First-principles data

We ran DFT (r2SCAN) on Al substituting for In (4-fold site) in Ba2In2O5 (Ima2) (1 in 8) and found that its substitution energy is -4.00 eV.
When a neutral Te vacancy (site 2 of 3) in MgHg3Te4 (Pmn21) (32-atom cell) is calculated with GW (G₀W₀@r²SCAN), the calculated widest gap near the Fermi level is 1.243 eV and the calculated gap between filled and empty levels is 1.243 eV.
When a (100) slab of UBi2 (uranium dibismuthide) (P4/nmm) (11.0 Å film) is calculated with DFT (LDA) (remark: not the ground state), the magnetic moment is 0.65 μB per atom.
We ran HSE06+D3(BJ) on a two-dimensional structure of Rh2BaF12 (P-1) (2 layers) and found that its magnetic moment is 0.27 μB per atom.
When Ag7Co (Fmmm) is calculated with HSE12s, the density of states within about 0.4 eV of the Fermi level is 0.236 states/eV per atom, the spin polarisation near the Fermi level is -3.44 % and the largest spin moment on one atom is 2.057 μB.
We ran hybrid DFT (HSE06) on a neutral antimony-on-gallium antisite (site 2 of 6) in Ga6InAs4Sb3 (P1) (28-atom cell) and found that its calculated gap between filled and empty levels is 0.154 eV, its net spin moment of the cell is 0.000 μB and its largest spin moment on one atom is 0.000 μB.
We ran DFT (r2SCAN) on MnCo3Ga2 (Cmmm) and found that its lattice constant a is 4.015 Å, its lattice constant b is 12.03 Å and its lattice constant c is 2.903 Å.
When the PtSnO4(100) surface (Cmmm) (9.8 Å film) is calculated with HSEsol, the electron affinity is 7.57 eV.